DFT results

4H-SiC (space group P63mc, no. 186), osmium replacing silicon (Os_Si), 4H polytype, charge -1, spin 1/2, on the hexagonal site of Si, about Cs symmetry, nucleus: C with 4 Si at 1.88 to 1.90 Å, 4.77 Å from the atom with the most spin by hybrid DFT (HSE06) → smallest-magnitude principal value of the ¹³C hyperfine tensor 14.3 MHz, principal ¹³C hyperfine coupling constant of intermediate magnitude 14.4 MHz, ¹³C hyperfine principal value Azz (largest in magnitude) 16.5 MHz, core polarisation term of the ¹³C isotropic HFCC -0.34 MHz
diamond (C), substitutional chromium dopant (Cr_C), charge -1, spin 1/2, about D2d symmetry, nucleus: C with 4 C at 1.53 to 1.55 Å, 3.91 Å from the atom with the most spin, mean of 4 alike by hybrid DFT (HSE06) → smallest-magnitude principal value of the ¹³C hyperfine tensor 0.58 MHz, principal ¹³C hyperfine coupling constant of intermediate magnitude 0.64 MHz, ¹³C hyperfine principal value Azz (largest in magnitude) 1.85 MHz, core polarisation term of the ¹³C isotropic HFCC -0.09 MHz